Simulation summary

Ga$_5$IrZr$_3$ (P31m)
functional: HSE
density of states within about 0.4 eV of the Fermi energy: 0.323 states/eV per atom

Zn$_3$NiZr$_4$ (P4/mmm), substitutional Hg on the Zn site (Hg$_{Zn}$) (site 2 of 2), substituted fraction x = 1/12
functional: GGA-PBEsol
density of states within about 0.4 eV of the Fermi energy: 0.819 states/eV per atom